First-principles data

Formula, Symmetry, System, Functional, Result
SnPtRhSc, "I-4m2, #119", +3% (110) biaxial strain, MVS, mean density of states in a window of roughly ±0.2 eV centred on E_F 0.418 states/eV per atom; average Fermi velocity 2.818 10⁵ m/s
GaAu2RhSc4, "R-3m, #166", -, DFT-r2SCAN, mean density of states in a window of roughly ±0.2 eV centred on E_F 0.588 states/eV per atom
CrIr3Rh2, Amm2, -, DFT-r2SCAN, mean density of states in a window of roughly ±0.2 eV centred on E_F 0.993 states/eV per atom
Sn3Te4, "R-3m, #166", -0.75% (0001) biaxial strain, r2SCAN+rVV10, mean density of states in a window of roughly ±0.2 eV centred on E_F 0.194 states/eV per atom; E_strained − E_unstrained 1.023 meV per atom; average of the two in-plane principal stresses (tension taken as positive) -0.661 GPa